Ta2AlC [P63/mmc], Os on Al's site
functional: DFT-r2SCAN
magnetic moment of Os: 0 μB
relaxation volume: 0.9 Å³
shortest Os-Ta distance: 2.83 Å
shortest Os-Al distance: 2.90 Å